## Si(100)-(2×1):H with one H per dimer Si atom, one impact of a neutral 25 eV Ar atom, incident along the normal, on a line that passes 1.92 Å from Si 1.2 Å below the top and 0.14 Å from Si 2.5 Å below the top, slab at 0 K, depths below the host's highest atom, negative above it
r2SCAN molecular dynamics results
remark: one trajectory, not a mean
projectile nearest-neighbour distance after 40.2 fs: 1.60 Å
projectile nearest-neighbour distance after 42.1 fs: 1.64 Å
projectile nearest-neighbour distance after 166.7 fs: 3.24 Å
projectile nearest-neighbour distance after 292.1 fs: 2.59 Å
projectile nearest-neighbour distance after 417.5 fs: 2.67 Å
projectile nearest-neighbour distance after 542.9 fs: 2.76 Å